DFT results

With r2SCAN meta-GGA, we obtain for the (031) surface plane of TbDy2Pd (Pnma, No. 62) a surface energy of 1.10 J/m^2. With r2SCAN meta-GGA, we obtain for the (103) surface plane of HgCd3Te4 (I-42m, No. 121) a surface energy of 0.34 J/m^2. Calculations on the (010) surface plane of Zr2Zn3Ga (Fmmm, No. 69) with r2SCAN meta-GGA yield a surface energy of 1.83 J/m^2. With r2SCAN meta-GGA, we obtain for the (211) surface plane of Hf3Zr2Si4 (P4_12_12, No. 92) a surface energy of 2.14 J/m^2. With r2SCAN meta-GGA, we obtain for the (10-12) surface plane of Nd5Ge3N (P6_3/mcm, No. 193) a surface energy of 1.06 J/m^2. Calculations on the (21-34) surface of Na2BrCl (R-3m) with r2SCAN meta-GGA yield a surface energy of 0.28 J/m^2. With r2SCAN meta-GGA, we obtain for the (110) surface plane of W5Pt3 (Cmmm, No. 65) a surface energy of 2.89 J/m^2. With r2SCAN meta-GGA, we obtain for the (01-13) surface plane of Sc3ZnGa2 (P-3m1, No. 164) a surface energy of 1.41 J/m^2.